According to PET-MAD-S 1.6 (machine-learned potential), orthorhombic Ga2B3As3Sb2 in Imm2, no. 44 has a lowest optical phonon frequency at Γ (imaginary shown as negative) of 65.08 cm^-1.
At the DFT-r2SCAN level, YRu2P2 in I4/mmm (+1.12% shear strain between [100] and [001]) shows a lowest optical phonon frequency at Γ (imaginary shown as negative) of 96.39 cm^-1.